Computed values

According to DFT-HSE06, the Fe_Ga–Li_Ga pair in beta-Ga₂O₃ (charge +1, spin 3, on the Ga site with 4 O at a mean 1.84 Å and the Ga site with 6 O at a mean 2.00 Å, about C1 symmetry, nucleus: Ga with 4 O at 1.82 to 1.90 Å, 5.42 Å from the atom with the most spin) (remark: the isotropic part lacks core polarization) has an isotropic ⁶⁹Ga hyperfine coupling a of -13.4 MHz and an axial ⁶⁹Ga hyperfine coupling b (A∥ = a + 2b) of 0.20 MHz.